DFT-PBEsol predicts that Pb2HfTiO6 in Fm-3m, No. 225 (uniaxial [110] strain of +2.4%, laterally clamped) (remark: doubtful) has a hole mass (harmonic mean over directions) of 0.447 m_e. PET-OMAD-S (machine-learned potential) predicts that KInS2 in I-42d, No. 122 has a formation energy of -0.93 eV/atom. PBE0@PBE gives Ge5Si11 in Pm a computed band gap of 1.62 eV. MACE-MPA-0 (machine-learned potential) predicts that Ir3In in Pm-3m has a longitudinal speed of sound in a polycrystal of 4.568 km/s, a transverse speed of sound in a polycrystal of 2.329 km/s and an elastic Debye temperature of 309.6 K. hybrid DFT (HSE06) gives Ba2Mn3As2O2 in I-4m2, No. 119 a largest spin moment on one atom of 3.977 μB. DFT-PBEsol predicts that Ba2TiSnO6 in Pmm2, No. 25 (-1.6% [001] uniaxial strain) (remark: doubtful) has a hole mass (harmonic mean over directions) of 1.098 m_e. PBE0 predicts that ScBN2 in P3m1, No. 156 has a computed band gap of 3.89 eV. LAK predicts that ScInN2 in P4/mmm (-1% uniaxial strain along [110]) has a volume of 12.3 Å³/atom.